Within PW6B95-D3(BJ)//ωB97X-D3(BJ), the reactant complex (RC) for the abstraction PtCl2(CO)2(g) + SiH3(g) → PtCl(CO)2(g) + SiH3Cl(g) (multiplicity = 2) (remark: not checked against measurements; strong spin-orbit coupling is left out) is found to have an enthalpy at 298 K relative to the separated reactants of -64.7 kJ/mol.